Calculated properties

tantalum substituted on the zirconium site at the 180° domain wall on (010) in ferroelectric Pca2_1 ZrO2, tetragonal mode in antiphase across the wall, in-register polar layers (Pbca-like), +1 charge state, defect position (0, 0, 0) in nonpolar parent cell units, one defect every 54 Å² of wall, wall motion via oxygen crossing the cation layer by HSE06 on r²SCAN+rVV10 geometries (remark: not checked against measurements) → barrier for the same area of wall without the defect 0.768 eV
SiGe (F-43m) at a substitutional In doping level of 7.3×10²⁰ cm⁻³ (Ge-site dopant fraction x = 3.12%), ordered alloy, periodically repeated neutral dopants, lattice constants fixed at the undoped r2SCAN values, no SOC by r²SCAN (remark: not checked against measurements) → calculated band gap of the undoped host 0.774 eV
W-doped InGaZnO4 (R3m, 11.1% of Ga sites substituted, 1.4×10²¹ cm⁻³), gallium and zinc occupying different crystal layers, neutral dopant superlattice, r2SCAN cell parameters of the undoped host, site symmetry m (Cs), SOC excluded by HSE06 on r²SCAN geometries (remark: not checked against measurements; another form is close in energy, and other methods may prefer it) → dopant scattering potential for electrons (rms matrix element times cell volume, between states 0.73 Å⁻¹ apart and 1.51 eV from the band edge) 51 eV Å³
Ir in Fm-3m, Li migration by the vacancy mechanism, on Ir's site, paired with a vacancy of Ir by RPBE on r²SCAN geometries (remark: not checked against measurements) → migration barrier (in all three dimensions) 2.24 eV, top of the highest hop in which the guest moves (above the lowest guest-vacancy pair) 0.67 eV, solute-vacancy binding energy (positive if they attract) -0.08 eV
SiCl3OC(CH3)(CHC(CH3)(O))_ad → SiCl2OC(CH3)(CHC(CH3)(O))_ad + Cl_ad on RuSi(110) (CsCl prototype, Ru/Si termination) by harmonic transition-state theory on RPBE//rev-vdW-DF2 → log10 of the backward rate constant in s⁻¹ (300 °C, per site at unit coverages) -5.2, log10 of the reaction probability per collision from the gas (300 °C) -24.8
wurtzite GaN with Ca on 33.3% of the cation sites and Nb on 16.7% of the cation sites, stress-free, one quasi-random Ga24Ca16Nb8N48 cell by HSE (remark: not checked against measurements) → lattice constant a 3.468 Å, lattice constant c 5.404 Å
Si–Sn bond oxidation in SiF3-SnH3 (SiGeSn model cluster) by aqueous HO2⁻, explicit solvation by 3 extra waters, 1 molar etchant, oxidation in more than one elementary step by PBE0-D3(BJ)/SMD//B3LYP-D4 (remark: this method missed its lab check; no saddle was found, so a constrained structure stands in for it; in ωB97M-V/SMD it lies below a neighboring minimum, so is no barrier from that side) → Gibbs energy of the third transition state relative to the separated reactants (Si-O forms, 25 °C) -50.2 kJ/mol
β-Si3N4 in P6_3/m, C_{i}, charge -2, C1 symmetry, atom: the defect's C, with 1 N and 3 Si as neighbours by PBEsol at r²SCAN's lattice → single-atom (Einstein) wavenumber (stiffest axis, with all other atoms held) 913 cm-1
rupture of the Ta–O linkage of TaO(OH)2-OTaO(OH)2 (a molecular model of Ta2O5) in water on attack by HO2⁻ (whose O–O linkage stays intact), 3 additional explicit H₂O, etchant at 1 mol L⁻¹, path starting with binding of the new group at the metal center by LC-ωPBE-D3(BJ)/SMD//B3LYP-D4 (remark: this method missed its lab check; no saddle was found, so a constrained structure stands in for it; in ωB97M-V/SMD it lies below a neighboring minimum, so is no barrier from that side; includes the metal's uptake of water; the metal may hold too few waters; forms with a further bridge, which can be much lower, were left out) → Gibbs energy of the fourth transition state relative to the separated reactants (Ta-O breaks, 25 °C) -89.0 kJ/mol
gaseous MoMeF2, name: difluoro(methyl)molybdenum by B2GP-PLYP-D3(BJ)//ωB97X-D3(BJ) (remark: not checked against measurements; spin-contaminated) → vertical electron affinity 0.69 eV
dissociation of adsorbed CHCHCHCC into adsorbed CHCHCH and C2 on the Si-terminated CoSi2(111) surface by harmonic transition-state theory on optB88-vdW//rev-vdW-DF2 (remark: the same calculation in rev-vdW-DF2 missed its lab check on barriers) → log10 of the forward rate constant in s⁻¹ (200 °C) 1.2, log10 of the forward rate constant in s⁻¹ (300 °C) 3.3, log10 of the forward rate constant in s⁻¹ (400 °C) 4.7, log10 of the backward rate constant in s⁻¹ (300 °C, per site at unit coverages) 7.2
disordered RuO2 layer on Ru(0001), with 3.8 OH per nm² (a model of ruthenium's native oxide), reaction O-H* + WF6 → O-WF5* + HF, lateral cell area 1.57 nm², under 10 Pa of gas by transition-state theory on rev-vdW-DF2//r²SCAN+rVV10 (remark: this method missed its lab check on sticking probabilities; a lower path may exist; its electronic state is in doubt; one patch of a glass that a learned potential made; other bonds change too; with estimated vibrations) → log10 of the reverse rate constant in s⁻¹ (250 °C) 11.7
CpH* on NiAl(110) (Al/Ni termination) by detailed balance with unit sticking on r²SCAN+rVV10//rev-vdW-DF2 (remark: the same calculation in rev-vdW-DF2 missed its lab check on binding energies) → log10 of the desorption rate constant in s⁻¹ (200 °C) 8.3, log10 of the desorption rate constant in s⁻¹ (300 °C) 9.9, log10 of the desorption rate constant in s⁻¹ (400 °C) 11.1
intermediate in the aqueous cleavage of the Si-H bond of Si(SiH3)3-H (a cluster model of silicon) by HF2⁻ with NH4⁺, 3 further explicit waters, etchant at 1 mol/L, its parts already together, associative path; at this point: adduct by ωB97M-V/SMD//B3LYP-D4 → Si-H Wiberg bond order (bond to the leaving group) 0.90, intrinsic atomic orbital charge on the central Si 0.33 e, intrinsic atomic orbital charge on the leaving H -0.15 e, Si-F Wiberg bond order (new bond) 0.25
perovskite PbHfO3, stress-free, space group R3c, pseudocubic axes a ≤ b ≤ c, single domain at 0 K and fixed strain by LDA (remark: not checked against measurements; the cell is polar, so this may be a frozen ferroelectric's response) → static permittivity along a 68.8, static permittivity along b 68.8, static permittivity along c 69.4
formation of [Cu(C6H4NO2)(H2O)] and 3 H2O from [Cu(H2O)4]⁺ and C6H4NO2⁻ in aqueous solution, ligand, in any protonation state: picolinate by ωB97M-V/C-PCM//B3LYP-D4 with no outer waters (remark: the same calculation in ωB97M-V/SMD missed its lab check; a structure keeps a stray imaginary mode) → log10 of the binding constant at 25 °C 12.7
amorphous InGaZnO4 of low density (5.53 g/cm³), O atom (bonded to 2 In and 1 Zn; 3.39 Å from the defect) at an O vacancy holding one H (charge +1; as H on metal; the missing O was bonded to 1 Ga and 3 Zn; nearest metals Ga at 1.9 Å, Zn at 2.1 Å, Zn at 2.7 Å, Zn at 3.3 Å and Zn at 3.4 Å) by LAK on r²SCAN geometries (remark: such values missed their lab check; a learned potential made the glass) → quadrupole coupling C_Q of ¹⁷O 4.09 MHz
acac adsorbed on Rh(111), acac: acetylacetonate by optB88-vdW//rev-vdW-DF2 (remark: the same calculation in rev-vdW-DF2 missed its lab check) → formation energy (against CH4(g), H2O(g) and H2(g)) 4.01 eV
a-InGaZnO (In:Ga:Zn = 2:3:1), O atom (bonded to 3 In and 1 Ga; to 2 In and 1 Ga without the defect; 2.85 Å from the defect) at an O vacancy (charge 0; the missing O was bonded to 1 In and 2 Ga; nearest metals In at 1.4 Å, Ga at 2.0 Å, Ga at 2.5 Å, Zn at 3.5 Å and Ga at 3.5 Å) by r²SCAN (remark: not checked against measurements; a learned potential made the glass; with the core hole its sign may differ) → initial-state O 1s binding-energy shift (relative to its element's mean in the defect-free film) -0.47 eV, initial-state O 1s binding-energy shift (relative to the same atom without the defect) 0.20 eV
bare Ru(0001), tricarbonyl(trimethylenemethane)ruthenium adsorbed on a full inhibitor layer of methanethiol (bound by MeSH → CH3S* + ½ H2; 6.3 per nm²), less one molecule per cell,, 1.57 nm² cell by rev-vdW-DF2//r²SCAN+rVV10 (remark: not checked against measurements) → molecular adsorption energy (negative if bound) -0.49 eV
amorphous HfO2 with 6.7 OH per nm², reaction [C2H3O2]* + Hf(MeCp)2Me2 → Me* + [C2H3O2]Hf(MeCp)2Me* (Hf(MeCp)2Me2 = dimethylbis(methylcyclopentadienyl)hafnium) at a full inhibitor layer of acetic acid (bound by AcOH + OH* → C2H3O2* + H2O; 6.7 per nm²), less one molecule per cell,, 1.19 nm² cell, gas at 10 Pa by transition-state theory on r²SCAN+rVV10 (remark: not checked against measurements; one patch of a glass that a learned potential made; the product can fall back, so it assumes a further step that takes 1 s; with estimated vibrations) → log10 of the net rate per site in s⁻¹, ignoring competing reactions (150 °C) -21.8, log10 of the net rate per site in s⁻¹, ignoring competing reactions (250 °C) -20.5, log10 of the net rate per site in s⁻¹, ignoring competing reactions (350 °C) -19.7
gaseous Ti(NH2), name: amidotitanium by ωB97M-V//ωB97X-D3(BJ) → ground-state spin multiplicity 4
substitutional P on the S site in freestanding 1T-ZrS2 monolayer by r²SCAN+rVV10 + SOC (remark: such values missed their lab check) → transition level above valence band (+2/+1) 0.08 eV, transition level below conduction band (+2/+1) 1.41 eV, transition level relative to the vacuum level (+2/+1) -6.67 eV, transition level above valence band (+1/-1) 0.49 eV, transition level below conduction band (+1/-1) 1.00 eV, transition level relative to the vacuum level (+1/-1) -6.27 eV
gas-phase electron-impact dissociative ionization e + CuFCl → CuF⁺ + Cl + 2e by r²SCAN-D4//ωB97X-D3(BJ) (remark: not checked against measurements; an electronic state is unsure) → thermochemical threshold energy at 0 K 13.66 eV